the study of doping limits (r²SCAN, against HSE06's band edges) gives MgZnSiO4 (Imma) a p-type doping limit above the valence-band top of 0.38 eV and a n-type doping limit below the conduction-band bottom of 1.04 eV. the study of doping limits (r²SCAN, against HSE06's band edges) predicts that Sb2O4(SO4) (P-1) has a p-type doping limit above the valence-band top of 0.94 eV and a n-type doping limit below the conduction-band bottom of -0.04 eV. the study of doping limits (r²SCAN+rVV10, against HSE06's band edges) predicts that TlInSe2 (thallium indium diselenide) (R-3m) has a p-type doping limit above the valence-band top of -0.56 eV and a n-type doping limit below the conduction-band bottom of -0.44 eV. the study of doping limits (r²SCAN, against HSE06's band edges) gives In2GaAlO6 (P-1) a p-type doping limit above the valence-band top of 1.05 eV and a n-type doping limit below the conduction-band bottom of -1.29 eV.